Calculated properties

crystal  system  method  remark  result
glassy InGaZnO4  In atom (neighbours O at 2.14, 2.16, 2.18, 2.19, 2.23 and 2.27 Å; nearest metal Zn at 3.08 Å; 6.01 Å from the defect) at an O vacancy (charge +1; the missing O was bonded to 2 In, 1 Ga and 1 Zn; nearest metals Zn at 2.2 Å, In at 2.3 Å, In at 2.3 Å, Ga at 2.5 Å and Zn at 3.3 Å)  r2SCAN meta-GGA  not checked against measurements; a learned potential made the glass; the structure isn't a minimum in HSE06; it may ionize in a larger cell; this method's Ga and In couplings were 30 to 70% too small in two measured radicals; the isotropic part lacks core polarization; this form is never the stable one in HSE06  isotropic ¹¹⁵In hyperfine coupling 79.2 MHz; principal ¹¹⁵In hyperfine value (smallest in size) 78.2 MHz; principal ¹¹⁵In hyperfine value (middle in size) 78.3 MHz; principal ¹¹⁵In hyperfine value (largest in size) 81.2 MHz
a-InGaZnO (In:Ga:Zn = 2:1:1)  In atom (bonded to 6 O; to 5 O without the defect; 3.84 Å from the defect) at interstitial H (charge -1; as H on metal; nearest metals Ga at 1.5 Å, In at 2.3 Å, In at 2.9 Å, In at 3.1 Å and In at 3.3 Å)  HSE06 on r²SCAN geometries  such values missed their lab check, which had only other elements; a learned potential made the glass; usually not the lowest form at this charge; includes a lasting rearrangement of the glass  quadrupole coupling C_Q of ¹¹⁵In -173 MHz